crystal; space group; case; functional; remark; magnetic moment [μB per atom]; measured
FeRhIr4; Amm2; -; mBEEF; -; 0.5; -
FeCo8; I4/mmm; -1% uniaxial strain along [110]; DFT (r2SCAN); -; 1.9; -
rhombohedral Cu2Cr3TaS8; R-3m; 120° magnetic order; DFT-PBEsol; -; 0.0; -
monoclinic MnHgBr2; C2/m; -; DFT-PBEsol; -; 0.0; -
monoclinic K2Ta4V2O13; C2/m; -; DFT (r2SCAN); -; 0.0; -
B20-type MnGe; -; -; DFT (LDA); -; 1.0; "saturation moment per atom = 0.95 μB (B20, in a saturating field, 5 K, approximate; field-induced technical saturation above about 13 T, helimagnet, magnetization curves)"
orthorhombic VRh; Pmma; in the unit cell of NbRh; hybrid DFT (HSE06); -; 1.1; -
rhombohedral FeCo2Ni2; R3m; under biaxial strain of +1.5% in the (0001) plane, other dimensions fixed; DFT-PBEsol; -; 1.4; -
monoclinic TiMnTe4; C2/m; under 8 GPa pressure; rev-vdW-DF2; -; 0.4; -
Pt6Co5Si; Cmmm; -; hybrid DFT (HSE06); -; 1.0; -
Ba2MgMnO6; Fm-3m; -; DFT (r2SCAN); -; 0.1; -
MnPd4CuGa2; P4/mmm; at 3 GPa; DFT (r2SCAN); -; 0.0; -
HfNb3Co8Ru4; Pm-3m; -; DFT-PBEsol; -; 0.7; -
CrNi2Al; P42/mmc; -; MGGAC; -; 1.2; -
tetragonal Mn4HgO5; I4/m; FM ordering; AM05; -; 1.9; -
Pd2CoIn; P4/mmm; -; r2SCAN+rVV10; -; 0.5; -
rhombohedral HfZrVTe6; R3; -; HSE06+D3(BJ); -; 0.2; -
Co5In2Ni; R3m; +2% biaxial strain in the (10-10) plane; DFT-PBEsol; -; 1.1; -
C20H14MnS10; P-1; -; CAM-B3LYP; -; 0.1; -
Mn3Sn; Fm-3m; -; hybrid DFT (HSE06); not the ground state; 3.0; -
tetragonal ZnRhCo2C; P4/mmm; -; DFT (LDA); -; 0.2; -
trigonal TiW2NbCo8; P3m1; -; DFT (r2SCAN); -; 1.2; -
monoclinic NbMn2Te6; C2/m; -; r2SCAN+rVV10; doubtful: it relaxed to a cell whose proportions differ from the given one's by over 8%; 0.8; -
tetragonal MnRh2In; P4/mmm; under biaxial strain of +2% in the (001) plane, other dimensions fixed; WC; -; 1.1; -